DFT results

Mg2InMoO6 in P1, at 300 K by r2SCAN+U → κ$_{ph}$ 6.6 W m⁻¹ K⁻¹, isotopically pure lattice thermal conductivity 6.6 W m⁻¹ K⁻¹, lattice thermal conductivity at a grain size of 100 nm 4.1 W m⁻¹ K⁻¹, phonon thermal diffusivity 2.3 mm²/s, constant-volume volumetric heat capacity ρc_v 2.83 MJ/(m³ K), heat-capacity-weighted phonon–phonon linewidth in per cent of frequency 2.0
beta-Ca$_3$N$_2$ by r²SCAN → electronic dielectric constant 6.00, ε$_0$ − ε$_∞$ 9.48, n 2.45, birefringence Δn 0.254, optical reflectivity at photon energies below E$_g$ 0.177, electronic polarizability volume 13.5 Å³ per formula unit